Simulation summary

Compound	Symmetry	Case	Method	Result
rhombohedral Y3InN4	R-3m, No. 166	ε_[0001] = -2.4%, uniaxial	r2SCAN0	calculated smallest direct gap 3.557 eV
trigonal MgZn2SSe2	P3m1, No. 156	-	GGA-PBEsol	static permittivity 9
Au2BrCl	I41md	-	PBE+D3(BJ)	volume 26 Å³/atom
tetragonal YErV2O8	I-4, No. 82	+1.5% (001) biaxial strain	GGA-PBEsol	largest spin moment on one atom 2.865 μB; energy relative to the unstrained cell 4.025 meV/atom; mean in-plane stress, positive in tension 3.909 GPa